First-principles data

Sr$_2$PdPtSb$_2$ (Pc), in the unit cell of Sr$_2$PdPtAs$_2$ by PBEsol → N(E) within ~0.4 eV of E$_F$ 0.395 states/eV per atom
Cd$_6$S$_3$Se$_2$Te (P3m1) by HSE06 → calculated band gap 0.8 eV
LiHfNO (Pmmn) by r2SCAN (remark: doubtful) → harmonic mean of the directional hole effective masses 0.428 m0
GaBAs$_2$ (P3m1) by HSE03 → calculated band gap 0.6 eV
AlTiPt$_6$ (P4/mmm) by r2SCAN-L → volume per atom 15 Å^3/atom
Tl$_2$PdHgCl$_6$ (C2/m) by r2SCAN+rVV10 → calculated band gap 1.6 eV
Cs$_2$RuBrCl$_5$ (I4mm) by LDA (remark: doubtful: it includes the strain energy of another functional's geometry) → formation enthalpy -1.4 eV per atom
Ga3Al4Sb7 (R3m) by LDA → electron effective mass m* 0.03 m0
TiNiGa (P-62m), +0.5% biaxial strain in the (10-10) plane by PBEsol (remark: without LO-TO splitting) → highest optical phonon frequency at Γ 271 cm-1
Hf2N2Se (P63/mmc), +0.75% biaxial strain in the (0001) plane by PBEsol → calculated smallest valence-to-conduction band gap at the same k-point 1.715 eV
PbSnSSe (R-3m) by PBEsol → formation enthalpy -0.5 eV per atom
TiNbPd$_4$ (Pmmm) by PBEsol → lowest zone-centre optic mode frequency (negative when imaginary) 75.02 cm-1, electron-phonon coupling constant λ 0.371, average distance an electron travels between collisions at 300 K 6.489 nm
KMgCuSe2 (P2/c), at 4 GPa by PBEsol → mean high-frequency relative permittivity 5.848, static refractive index n(0) averaged over directions 2.418
MgCdSTe (Pmm2), -3% biaxial strain in the (001) plane by PET-MAD-S 1.6+D3(BJ) (machine-learned potential) → volume per atom 28 Å^3/atom
Ba$_2$Zn$_2$SiGa (P$\bar{6}$m2) by r2SCAN+SOC → N(E) within ~0.2 eV of E$_F$ 0.522 states/eV per atom
Zr$_2$TiRh$_3$ (P4/mmm) by PET-OMat-S (machine-learned potential) → lowest zone-centre optic mode frequency (negative when imaginary) 59.14 cm-1